Simulation summary

* Sb4Te4SeS (R-3m): HSE calculated least direct gap 0.40 eV
* Cu2Ni2FeGd (Cmmm): r²SCAN formation energy -0.15 eV per atom
* GdFe3O6 (P21/c): r²SCAN calculated band gap 0.96 eV
* In3LiAs2Se2 (P-4m2): r2SCAN+rVV10 magnetic moment 0.00 μB per atom
* Hf4C3 (Cmmm), spin-orbit: if heavy: Ziman's formula (on r2SCAN's electron-phonon coupling, with PBEsol's spin-orbit correction) rise of the phonon-limited resistivity with temperature at 300 K in r2SCAN, with any correction for spin-orbit coupling 0.466 % per K
* SnZnTeO6 (P42nm): r²SCAN volume 11.4 Å³ per atom
* CoTiB (P-62m): r²SCAN density 6.44 g/cm³, energy above competing phases 17 meV/atom, cohesive energy 5.88 eV/atom, states at Fermi level 0.27 per eV per atom
* ZnMgS2 (Pmn21): HSE magnetic moment 0.00 μB per atom